alpha-quartz O2Si [P3_221], H in an interstitial position paired with a substitutional N impurity at the O site, N↑ − N↓ equivalent to 1 μB at q = +1 and 0 μB at q = 0 by HSE06 (remark: such energies were too low in their lab check) -> vertical emission energy if radiative (electron capture at charge +1) 5.20 eV, vertical photoionization energy (hole release from charge +1) 2.62 eV
wurtzite AlN [P63mc], C on N's site next to a vacancy of Al, net spin 1 μB at charge +1 and 0 μB at charge 0, in a metastable form at charge +1 by DD-r2SCAN (remark: it has rearranged away from the named sites; one charge is never the lowest (negative U); the same atoms are lower as another defect; such values missed their lab check) -> vertical emission energy if radiative (electron capture at charge +1) 3.00 eV, vertical photoionization energy (electron release from charge 0) 4.96 eV, vertical emission energy if radiative (hole capture at charge 0) 1.69 eV, vertical photoionization energy (hole release from charge +1) 3.65 eV
beta-Ga2O3 [C2/m], Mg on Ga's site next to a vacancy of Ga, on the Ga site with 4 O neighbours at a mean 1.84 Å and the Ga site with 6 O neighbours at a mean 2.00 Å, net spin 2 μB at charge -2 and 1 μB at charge -3, in a metastable form at charge -3 by DD-r2SCAN (remark: the pair isn't bound at some charges; its two charges lie on unlike sites; such values missed their lab check) -> vertical emission energy if radiative (electron capture at charge -2) 0.68 eV, vertical photoionization energy (electron release from charge -3) 3.41 eV
cubic diamond (C), C vacancy paired with a substitutional Mg atom, net magnetization 0 μB (q = 0), 1 μB (q = -1), metastable geometry for q = -1 by HISS (remark: may be a broken-symmetry spin state; such values missed their lab check) -> vertical emission energy if radiative (electron capture at charge 0) 3.07 eV, vertical photoionization energy (electron release from charge -1) 3.49 eV, vertical emission energy if radiative (hole capture at charge -1) 2.53 eV, vertical photoionization energy (hole release from charge 0) 2.95 eV
c-Si, substitutional Tc atom, N↑ − N↓ equivalent to 1 μB at q = 0 and 0 μB at q = -1 by HISS (remark: such values missed their lab check) -> vertical emission energy if radiative (electron capture at charge 0) 0.56 eV, vertical photoionization energy (electron release from charge -1) 0.71 eV, vertical emission energy if radiative (hole capture at charge -1) 0.71 eV, vertical photoionization energy (hole release from charge 0) 0.86 eV
ordered Hf0.5Zr0.5O2 [Pc], substitutional Sb impurity at the Hf site, N↑ − N↓ equivalent to 0 μB at q = +1 and 1 μB at q = 0 by DD-r2SCAN (remark: one charge is never the lowest (negative U); such values missed their lab check) -> vertical emission energy if radiative (electron capture at charge +1) 0.64 eV, vertical photoionization energy (electron release from charge 0) 3.89 eV
monoclinic O2Zr, N in an interstitial position, net magnetization 1 μB (q = 0), 0 μB (q = -1), metastable geometry for q = 0 by DD-r2SCAN (remark: one charge is never the lowest (negative U); such values missed their lab check) -> vertical emission energy if radiative (electron capture at charge 0) 1.54 eV, vertical photoionization energy (electron release from charge -1) 4.67 eV
bixbyite In2O3 [Ia-3], Au on In's site, on the In site with 6 O neighbours at a mean 2.18 Å, net spin 1 μB at charge +1 and 0 μB at charge 0, in a metastable form at charge 0 by DD-r2SCAN (remark: one charge is never the lowest (negative U); the host also self-traps holes; such values missed their lab check) -> vertical emission energy if radiative (hole capture at charge 0) 0.87 eV, vertical photoionization energy (hole release from charge +1) 3.29 eV